Computed values

PBEsol on rescaled r2SCAN geometries gives the substitutional-interstitial Al-B pair (Al on the Ru site) in Ru (P6_3/mmc, no. 194) (96-site supercell, pair separation 2.10 Å, 2 common host neighbors, B coordinated by 5 Ru) (remark: not checked against measurements; the interaction reaches far, so further shells and periodic images may matter; may not be converged with the k-mesh) an E_b (positive if bound) of -0.047 eV.
DFT-r2SCAN gives GaAs (F-43m) with a substitutional thallium concentration of 1.4×10²¹ cm⁻³ (6.25% of the gallium sublattice) (periodically repeated neutral dopants, lattice constants fixed at the undoped r2SCAN values) an average relative change in lattice parameter for an unconstrained cell of 0.627 % and a dopant-induced linear strain normalized to dopant density of 4.57 Å³.